| Crystal | Symmetry | Case | Theory | Distance from Pb to N (the 3 nearest N) [Å] | Stretching force constant between Pb and N (the 3 nearest N) [eV/Å²] | Distance from Pb to N (the 4th nearest N) [Å] | Stretching force constant between Pb and N (the 4th nearest N) [eV/Å²] |
|---|---|---|---|---|---|---|---|
| wurtzite aluminium nitride | P6_3mc, hexagonal | Pb substitutional on Al, in the q = -1 charge state | HSE06 | 2.24 | 9.0 | 2.58 | 2.4 |